crystal; system; theory; remark; reaction energy with each species adsorbed separately [eV]
reaction Hf(NH2)(Cp)* → Hf(NH2)* + (Cp)* on Hf/N-terminated HfN(100); -; rev-vdW-DF2; this method puts whole depositions too far uphill; 1.31
HCOOH* dissociation to COOH* + H* on PF3/Ir(111) with 2.9 PF3 species/nm²; 1.03 nm² surface supercell; r2SCAN+rVV10//rev-vdW-DF2; not checked against measurements; -0.86